Task: estimate the r2SCAN result for Ag2ZnAl (P4/mmm).
Answer: field gradient Vzz (Ag) 0.38 ×10²¹ V/m², field gradient's asymmetry (Ag) 0.03, field gradient Vzz (Zn) -0.49 ×10²¹ V/m², field gradient's asymmetry (Zn) 0.00, quadrupole coupling size (Zn) 1.45 MHz and highest NQR line (Zn) 0.436 MHz

Q: What does r2SCAN+U+rVV10 give for Ag2Cu2Cl7 (P-1)?
A: The field gradient Vzz (Ag) is -1.81 ×10²¹ V/m², the field gradient's asymmetry (Ag) is 0.49, the field gradient Vzz (Cu) is 15.5 ×10²¹ V/m², the field gradient's asymmetry (Cu) is 0.75, the quadrupole coupling size (Cu) is 82.2 MHz and the highest NQR line (Cu) is 44.8 MHz.

Q: What does r2SCAN+rVV10 give for KTl2NpCl8 (P2/m)?
A: The field gradient Vzz (K) is 1.56 ×10²¹ V/m², the field gradient's asymmetry (K) is 0.97, the quadrupole coupling size (K) is 2.27 MHz, the highest NQR line (K) is 1.30 MHz, the field gradient Vzz (Tl) is 12.6 ×10²¹ V/m² and the field gradient's asymmetry (Tl) is 0.88.

Task: estimate the r2SCAN result for Y3CoAl3Si2 (P-62m).
Answer: field gradient Vzz (Al) -2.41 ×10²¹ V/m², field gradient's asymmetry (Al) 0.17, quadrupole coupling size (Al) 8.53 MHz, highest NQR line (Al) 2.54 MHz, field gradient Vzz (Si) -3.52 ×10²¹ V/m² and field gradient's asymmetry (Si) 0.00

Q: What does r2SCAN give for BaAu2Ga5 (C2/m)?
A: The field gradient Vzz (Ba) is 6.57 ×10²¹ V/m², the field gradient's asymmetry (Ba) is 0.47, the quadrupole coupling size (Ba) is 37.5 MHz and the highest NQR line (Ba) is 19.4 MHz.

Q: What does r2SCAN give for SrF4 (C2/m)?
A: The field gradient Vzz (Sr) is 12.0 ×10²¹ V/m², the field gradient's asymmetry (Sr) is 0.09, the quadrupole coupling size (Sr) is 88.7 MHz and the highest NQR line (Sr) is 14.8 MHz.

Task: estimate the r2SCAN result for Rb4NaCd3F12 (Im-3m).
Answer: field gradient Vzz (Rb) -1.37 ×10²¹ V/m², field gradient's asymmetry (Rb) 0.00, quadrupole coupling size (Rb) 4.41 MHz, highest NQR line (Rb) 2.21 MHz, field gradient Vzz (Na) 0.00 ×10²¹ V/m² and field gradient Vzz (Cd) -4.05 ×10²¹ V/m²

Task: estimate the r2SCAN result for Pd5Pt5Al2 (C2/m).
Answer: field gradient Vzz (Al) -0.94 ×10²¹ V/m², field gradient's asymmetry (Al) 0.97, quadrupole coupling size (Al) 3.34 MHz and highest NQR line (Al) 0.887 MHz